Calculated properties

Formula; Case; Theory; Result
Si(OH)₃–OB(OH)₂ in aqueous solution; pre-attack state, target bond denoted by the dash; ωB97M-V/SMD//B3LYP-D4; "Si–O(leaving group) Wiberg bond index 0.67; charge of the central Si in Knizia's intrinsic atomic orbital scheme 1.98 e; IAO charge on the leaving O -0.89 e; HOMO energy -11.565 eV; E_LUMO (possibly a diffuse state) 0.490 eV"
IM2 (aqueous Si–O cleavage by OH⁻, Si(OH)₃-OSi(OH)₃ cluster model of SiO₂); "6 further explicit waters, etchant at 1 mol/L, associative path; at this point: adduct"; ωB97M-V/SMD//B3LYP-D4; "Si–O(leaving group) Wiberg bond index 0.64; charge of the central Si in Knizia's intrinsic atomic orbital scheme 1.86 e; IAO charge on the leaving O -1.03 e"
fourth transition state in the aqueous cleavage of the Si-O bond of SiF3-OSi(OSiH3)3 (a cluster model of SiO2) by HF; "3 further explicit waters, etchant at 1 mol/L, associative path; at this point: Si-O breaks and H transfer"; ωB97M-V/SMD//B3LYP-D4; "Si–O(leaving group) Wiberg bond index 0.04; charge of the central Si in Knizia's intrinsic atomic orbital scheme 2.07 e; IAO charge on the leaving O -0.90 e"
second transition state in the aqueous cleavage of the Si-O bond of C8H24O4Si4 (SMILES C[Si]1(C)O[Si](C)(C)O[Si:1](C)(C)[O:2][Si](C)(C)O1, between its mapped atoms) by acid hydrolysis with H3O⁺; "3 further explicit waters, etchant at 1 mol/L, associative path; at this point: Si-O breaks and H transfer"; ωB97M-V/SMD//B3LYP-D4; "Si–O(leaving group) Wiberg bond index 0.24; charge of the central Si in Knizia's intrinsic atomic orbital scheme 1.66 e; IAO charge on the leaving O -0.84 e"
the intermediate in the aqueous cleavage of the Si-O bond of SiH(SiH3)2-OH (a cluster model of silicon) by F⁻; "3 further explicit waters, etchant at 1 mol/L, associative path; at this point: adduct"; ωB97M-V/SMD//B3LYP-D4; "Si–O(leaving group) Wiberg bond index 0.45; charge of the central Si in Knizia's intrinsic atomic orbital scheme 0.78 e; IAO charge on the leaving O -0.87 e; Si-F WBO (newly formed bond) 0.40"
second transition state in the aqueous cleavage of the Si-O bond of Si(OSiH3)2F-OSiH3 (a cluster model of SiO2) by water (helped by F⁻); "3 further explicit waters, etchant at 1 mol/L, associative path; at this point: 2 H transfers"; ωB97M-V/SMD//B3LYP-D4; "Si–O(leaving group) Wiberg bond index 0.69; charge of the central Si in Knizia's intrinsic atomic orbital scheme 1.89 e; IAO charge on the leaving O -1.02 e"
first intermediate (IM1) of the aqueous SiF₃-OSi(OH)₂F + HF reaction (Si–O cleavage, SiO₂ cluster model); "3 further explicit waters, etchant at 1 mol/L, associative path; at this point: adduct"; ωB97M-V/SMD//B3LYP-D4; "Si–O(leaving group) Wiberg bond index 0.66; charge of the central Si in Knizia's intrinsic atomic orbital scheme 2.06 e; IAO charge on the leaving O -1.03 e"